{"formula": "KCu₄S₃", "sg": "#123", "case": "+2% biaxial strain in the (001) plane", "xc": "WC", "density of electronic states g(E) within roughly 0.2 eV on either side of the Fermi level [states/eV per atom]": 0.510}
{"formula": "Ni₂Al₃", "sg": "#164", "case": "on the lattice of Rh2Al3", "xc": "WC", "density of electronic states g(E) within roughly 0.2 eV on either side of the Fermi level [states/eV per atom]": 0.285}
{"formula": "Hf₂Si", "sg": "#140", "case": "+1.5% uniaxial strain along [100]", "xc": "DFT (PBEsol)", "density of electronic states g(E) within roughly 0.2 eV on either side of the Fermi level [states/eV per atom]": 0.412, "strain energy [meV atom⁻¹]": 2.775, "axial stress under uniaxial loading (tensile positive) [GPa]": 3.283}
{"formula": "Zn4Cu3", "sg": "I4/mmm", "xc": "r2SCAN meta-GGA", "density of electronic states g(E) within roughly 0.2 eV on either side of the Fermi level [states/eV per atom]": 0.225}
{"formula": "MgIn2S3", "sg": "P-3m1", "case": "on the lattice of MgY2S3", "xc": "TM", "density of electronic states g(E) within roughly 0.2 eV on either side of the Fermi level [states/eV per atom]": 0.374}
{"formula": "Fe₅Si", "sg": "#12", "case": "no spin", "xc": "optB86b-vdW", "density of electronic states g(E) within roughly 0.2 eV on either side of the Fermi level [states/eV per atom]": 1.603}
{"formula": "hexagonal VB₂", "xc": "TM", "density of electronic states g(E) within roughly 0.2 eV on either side of the Fermi level [states/eV per atom]": 0.395, "mean magnitude of the group velocity on the Fermi surface [10⁵ m/s]": 5.059}
{"formula": "SnTe", "sg": "#139", "xc": "SCAN+rVV10", "density of electronic states g(E) within roughly 0.2 eV on either side of the Fermi level [states/eV per atom]": 0.221, "mean magnitude of the group velocity on the Fermi surface [10⁵ m/s]": 6.296}
{"formula": "Co₇Ge", "sg": "#225", "xc": "DFT (PBEsol)", "density of electronic states g(E) within roughly 0.2 eV on either side of the Fermi level [states/eV per atom]": 1.292, "spin polarization near EF [%]": -66.81, "largest atomic spin magnetic moment [μB]": 1.602}
{"formula": "Mo₃Cr₂", "sg": "#123", "xc": "DFT-LDA", "density of electronic states g(E) within roughly 0.2 eV on either side of the Fermi level [states/eV per atom]": 0.673}
{"formula": "CuAu₂Sn₄", "sg": "#166", "xc": "HSE06 hybrid DFT", "density of electronic states g(E) within roughly 0.2 eV on either side of the Fermi level [states/eV per atom]": 0.362}
{"formula": "Sc₂TiO", "sg": "#194", "case": "+2% biaxial strain in the (0001) plane", "xc": "LAK", "density of electronic states g(E) within roughly 0.2 eV on either side of the Fermi level [states/eV per atom]": 0.762}
{"formula": "RuNi₃Ge₂Si₂", "sg": "#38", "case": "+1% uniaxial strain along [010]", "xc": "DFT (PBEsol)", "density of electronic states g(E) within roughly 0.2 eV on either side of the Fermi level [states/eV per atom]": 0.196, "strain energy [meV atom⁻¹]": 0.249, "axial stress under uniaxial loading (tensile positive) [GPa]": 0.954}
{"formula": "CoPt₅Si₃", "sg": "#119", "xc": "HSE12s", "density of electronic states g(E) within roughly 0.2 eV on either side of the Fermi level [states/eV per atom]": 0.124}
{"formula": "HfAuSiAs", "sg": "#129", "xc": "HSE06 hybrid DFT", "density of electronic states g(E) within roughly 0.2 eV on either side of the Fermi level [states/eV per atom]": 0.141}
{"formula": "SrAuAs", "sg": "P-6m2", "case": "-1.2% biaxial strain in the (0001) plane", "xc": "HSE06 hybrid DFT", "density of electronic states g(E) within roughly 0.2 eV on either side of the Fermi level [states/eV per atom]": 0.175, "mean magnitude of the group velocity on the Fermi surface [10⁵ m/s]": 4.395, "strain energy [meV atom⁻¹]": 4.336, "⟨σ∥⟩ (tension positive) [GPa]": -2.422}
{"formula": "ScRh₄Ga₃", "sg": "#47", "xc": "LDA (VWN)", "density of electronic states g(E) within roughly 0.2 eV on either side of the Fermi level [states/eV per atom]": 0.315}
{"formula": "La₄Ag₂PbGa", "sg": "#166", "case": "+3.6% uniaxial strain along [11-20]", "xc": "DFT (PBEsol)", "density of electronic states g(E) within roughly 0.2 eV on either side of the Fermi level [states/eV per atom]": 0.950, "strain energy [meV atom⁻¹]": 3.624, "axial stress under uniaxial loading (tensile positive) [GPa]": 1.213}
{"formula": "Nb₂Cr₄Mo₃", "sg": "#164", "xc": "MS-B86bl", "density of electronic states g(E) within roughly 0.2 eV on either side of the Fermi level [states/eV per atom]": 0.528}
{"formula": "CoNi₂", "sg": "#164", "xc": "DFT (PBEsol)", "density of electronic states g(E) within roughly 0.2 eV on either side of the Fermi level [states/eV per atom]": 1.185, "mean magnitude of the group velocity on the Fermi surface [10⁵ m/s]": 3.079, "spin polarization near EF [%]": -73.70, "largest atomic spin magnetic moment [μB]": 1.668, "MCA energy (positive for easy-axis anisotropy) [meV atom⁻¹]": 0.100, "MCA energy density (+ easy axis, − easy plane) [MJ/m³]": 1.538}
{"formula": "Cr4IrRhSi2", "sg": "P-4m2", "xc": "DFT (PBEsol)", "remark": "doubtful", "density of electronic states g(E) within roughly 0.2 eV on either side of the Fermi level [states/eV per atom]": 0.917, "spin polarization near EF [%]": 92.91, "largest atomic spin magnetic moment [μB]": 1.764}
{"formula": "Ca₂RuAsO₆", "sg": "#12", "xc": "MS-PBEl", "density of electronic states g(E) within roughly 0.2 eV on either side of the Fermi level [states/eV per atom]": 0.074, "spin polarization near EF [%]": -91.14, "largest atomic spin magnetic moment [μB]": 0.778}
{"formula": "FeMn₂PtNi₄", "sg": "#47", "xc": "r2SCAN meta-GGA", "remark": "not the ground state", "density of electronic states g(E) within roughly 0.2 eV on either side of the Fermi level [states/eV per atom]": 0.425, "spin polarization near EF [%]": -25.65, "shear modulus (VRH average) [GPa]": 83.63, "E_Hill [GPa]": 218.1, "largest atomic spin magnetic moment [μB]": 3.763, "ν_VRH": 0.304}
{"formula": "BaPdP₂", "sg": "#63", "xc": "r2SCAN+SOC", "density of electronic states g(E) within roughly 0.2 eV on either side of the Fermi level [states/eV per atom]": 0.331}